{"formula": "AgBi3O4Cl2", "sg": "Amm2", "xc": "DFT-r2SCAN", "net magnetic moment μ [μ_B/atom]": 0.00}
{"formula": "tetragonal RbN₃", "sg": "P4/mmm", "xc": "r2SCAN+rVV10", "net magnetic moment μ [μ_B/atom]": 0.00}
{"formula": "monoclinic ZnAs₂", "sg": "P2₁/c", "xc": "r2SCAN+rVV10", "net magnetic moment μ [μ_B/atom]": 0.00}
{"formula": "AgLaTe2", "sg": "P-421m", "xc": "DFT-r2SCAN", "net magnetic moment μ [μ_B/atom]": 0.00}
{"formula": "cubic Ti₆OsGe", "sg": "Pm3̄", "xc": "DFT-r2SCAN", "net magnetic moment μ [μ_B/atom]": 0.48}
{"formula": "tetragonal Ta₂N₃", "sg": "P4̄m2", "xc": "DFT-PBEsol", "net magnetic moment μ [μ_B/atom]": 0.00}
{"formula": "L10 TiGa", "sg": "P4/mmm", "xc": "DFT-PBEsol", "net magnetic moment μ [μ_B/atom]": 0.00}
{"formula": "beta-UO2(SO4)", "sg": "P21/c", "xc": "DFT-r2SCAN", "net magnetic moment μ [μ_B/atom]": 0.00}
{"formula": "monoclinic ordered Sn₀.₅Ge₀.₅I₂", "sg": "P2/m", "xc": "vdW-DF-cx", "net magnetic moment μ [μ_B/atom]": 0.00}
{"formula": "monoclinic Pd₄InPbBi₂", "sg": "Cm", "xc": "DFT-r2SCAN", "net magnetic moment μ [μ_B/atom]": 0.00}
{"formula": "rhombohedral TlPaO₄", "sg": "R3̄m", "xc": "DFT-r2SCAN", "net magnetic moment μ [μ_B/atom]": 0.00}
{"formula": "triclinic LiHgCO₃", "sg": "P1̄", "xc": "DFT-HSE06", "net magnetic moment μ [μ_B/atom]": 0.00}
{"formula": "cubic Nb₁₂AlGe₂Sb", "sg": "Fm3̄", "xc": "DFT-r2SCAN", "net magnetic moment μ [μ_B/atom]": 0.00}
{"formula": "CsRb2LuF6", "sg": "Pc", "xc": "DFT-r2SCAN", "net magnetic moment μ [μ_B/atom]": 0.00}
{"formula": "trigonal GeTe₃I₂", "sg": "P3̄m1", "xc": "r2SCAN+D4", "net magnetic moment μ [μ_B/atom]": 0.00}
{"formula": "cubic BaPdBi", "sg": "P2₁3", "xc": "DFT-PBEsol", "net magnetic moment μ [μ_B/atom]": 0.00}